Calculated properties

Crystal & System & Functional & Remark & Result \\
\hline
H-covered Si0.5Ge0.5(001)-2×1 & reaction H* + H* → H2(g) (recombinative desorption) at neighbouring atoms of two dimers in one row (Si-H and Si-H), 2.46 nm² surface cell & transition-state theory on RPBE//r2SCAN+rVV10 & r2SCAN+rVV10 missed its lab check on barriers; one random arrangement of the alloy & log10 of the rate constant of crossing the barrier in s⁻¹ (400 °C) -1.7; log10 of the rate constant of crossing the barrier in s⁻¹ (600 °C) 2.0; log10 of the rate constant of crossing the barrier in s⁻¹ (800 °C) 4.3; log10 of the rate constant of crossing the barrier in s⁻¹ (1000 °C) 5.9 \\
otherwise H-covered Si(001)-2×1 with rebonded SB steps & reaction Si(SiH3)4(g) → Si(SiH3)3* + SiH3* (dissociative adsorption) at two neighbouring rebonded atoms at a step's foot (bare Si and bare Si), 4.73 nm² cell & transition-state theory on HSE06-D3(BJ)//r2SCAN+rVV10 & r2SCAN+rVV10 missed its lab check on barriers; a barrierless path may exist & log10 of the rate constant of crossing the barrier in s⁻¹ (from the adsorbed state, 400 °C) 9.4; log10 of the rate constant of crossing the barrier in s⁻¹ (from the adsorbed state, 600 °C) 10.1; log10 of the rate constant of crossing the barrier in s⁻¹ (from the adsorbed state, 800 °C) 10.6; log10 of the rate constant of crossing the barrier in s⁻¹ (from the adsorbed state, 1000 °C) 10.9 \\